Task: estimate the HSE06 hybrid DFT result for a defect pair of lithium at an interstitial site and a sulfur atom occupying an oxygen lattice site in alpha-quartz O2Si (remark: S_O–Li_i(+1) is lower with its parts further apart).
Answer: association energy for Fermi level in the middle of the gap (positive if bound) -0.51 eV